Computed values

crystal	space group	system	theory	remark	result
SnSi5	Imm2, orthorhombic	(010) face, 17.8 Å slab, dangling bonds saturated with H	HSE06@PBE	-	E_vac − E_CBM 3.5 eV
L10 NiFe	-	(101) face, 10.3-Å-thick slab	r²SCAN+rVV10	doubtful: it includes the strain energy of another functional's geometry	surface formation energy 2.7 J m⁻²
Ta2WMoP4	Cm	As substituting for P (next to 2 Mo and 4 Ta), 12.5% As	DFT (PBEsol)	-	electronic DOS in a window of about ±0.4 eV centered on the Fermi energy 0.404 states/eV per atom
SrCaCl4	R-3m	-	DFT (PBE)	doubtful	me* 0.85 m_0